{"compound": "Ca₂YF₇", "space_group": "Immm", "method": "HSE06", "theoretical electronic band gap [eV]": 8.52}
{"compound": "MgPtTe₂Br₂", "space_group": "P-3m1", "method": "r2SCAN+rVV10", "magnetic moment per atom [Bohr magnetons per atom]": 0.00}
{"compound": "NaNiGaF₆", "space_group": "P-31c", "method": "r2SCAN+U", "formation enthalpy [eV atom⁻¹]": -2.77}
{"compound": "SnAs₂S", "space_group": "R3m", "method": "r2SCAN+rVV10", "theoretical electronic band gap [eV]": 0.00}